Q: What does r2SCAN meta-GGA give for the (100) surface of Ba4Nb14O23 (Cmmm)?
A: The surface energy per unit area is 0.9 J/m².

Q: What does r2SCAN meta-GGA give for Ir₂Sn₃ (202̄1) (P6₃/mmc, no. 194)?
A: The surface energy per unit area is 1.2 J/m².

Q: What does r2SCAN meta-GGA give for BaNiAl₄ (130) (Cmcm, no. 63) (NSP calculation) (remark: perhaps lowered by a distortion)?
A: The surface energy per unit area is 0.7 J/m².

Q: What does r2SCAN meta-GGA give for Mn₄Ir₇Ge₆ (111) (Im3̄m, no. 229)?
A: The surface energy per unit area is 1.6 J/m².

Q: What does DFT (PBEsol) give for the (112) surface of HfZn2Al (P4/mmm)?
A: The surface energy per unit area is 2.0 J/m².

Task: estimate the r2SCAN meta-GGA result for MgZnSn (101̄1) (P6₃mc, no. 186).
Answer: surface energy per unit area 0.7 J/m²

Q: What does r2SCAN+rVV10 give for SrB₄ (221) (P4/mbm, no. 127)?
A: The surface energy per unit area is 1.9 J/m².

Q: What does r2SCAN meta-GGA give for BaRh₃Sb₂ (201) (C2/m, no. 12)?
A: The surface energy per unit area is 0.9 J/m².

Q: What does r2SCAN meta-GGA give for the (101) surface of CaPt3P (P4/nmm)?
A: The surface energy per unit area is 1.3 J/m².

Task: estimate the r2SCAN+rVV10 result for CoGa₁₅Bi₈P₈ (203̄) (C2, no. 5).
Answer: surface energy per unit area 0.7 J/m²

Q: What does r2SCAN meta-GGA give for Hf₃TaRu₄ (214) (P4/mmm, no. 123)?
A: The surface energy per unit area is 2.6 J/m².

Task: estimate the DFT (PBEsol) result for ordered Sn₀.₂₅Ge₀.₅Si₀.₂₅ (114) (I4̄2d, no. 122) (remark: may be polar).
Answer: surface energy per unit area 1.0 J/m²

Q: What does r2SCAN+rVV10 give for VSe₂I₂ (021) (C2/m, no. 12)?
A: The surface energy per unit area is 0.2 J/m².

Q: What does r2SCAN meta-GGA give for the (411) surface of c-Zr3N4 (I-43d) (remark: may be polar)?
A: The surface energy per unit area is 2.2 J/m².

Q: What does r2SCAN meta-GGA give for cubic CoGe (201)?
A: The surface energy per unit area is 1.2 J/m².

Task: estimate the r2SCAN meta-GGA result for Zr₂CoCuSn₂ (001) (I4̄2d, no. 122) (NSP calculation) (remark: may be polar).
Answer: surface energy per unit area 1.9 J/m²

Task: estimate the r2SCAN meta-GGA result for CoSbSe (101̄) (P2/m, no. 10).
Answer: surface energy per unit area 0.5 J/m²

Task: estimate the r2SCAN meta-GGA result for the (101) surface of Ti2Cr2C3 (C2/m).
Answer: surface energy per unit area 2.2 J/m²

Task: estimate the r2SCAN+rVV10 result for La₄N₃ (0001) (R3̄m, no. 166).
Answer: surface energy per unit area 0.8 J/m²

Task: estimate the r2SCAN meta-GGA result for ordered Sn₀.₁₂₅Ge₀.₈₇₅ (111) (P4̄3m, no. 215).
Answer: surface energy per unit area 1.1 J/m²

Q: What does r2SCAN+rVV10 give for the (0001) surface of YPt17O36 (P-3m1)?
A: The surface energy per unit area is 0.3 J/m².

Q: What does r2SCAN meta-GGA give for the (20-21) surface of Ti2InN (P63/mmc)?
A: The surface energy per unit area is 1.6 J/m².

Q: What does r2SCAN+rVV10 give for ScGe₂ (021) (Cmcm, no. 63)?
A: The surface energy per unit area is 1.4 J/m².

Task: estimate the r2SCAN meta-GGA result for CuGeAsTe (031) (Pmn2₁, no. 31).
Answer: surface energy per unit area 0.5 J/m²